Simulation summary

Within DFT (PBEsol), rocksalt ZnO (space group Fm-3m) is found to have an average high-frequency dielectric constant of 5.426, a directionally averaged long-wavelength refractive index of 2.329 and a Δn (n$_{e}$ − n$_{o}$) of 0.000. When ZnO (wurtzite, P63mc) is measured, the electronic permittivity is 3.73 (300 K, square of refractive index) and the refractive index is 2.029 (one of two listed values). When ZnO (zincite, P63mc) is measured, the size of the birefringence is 0.016 (at 589 nm, uniaxial positive). LiNCO (space group Cm) was studied in DFT (PBE), where its average high-frequency dielectric constant equals 2.484 and its directionally averaged long-wavelength refractive index equals 1.576.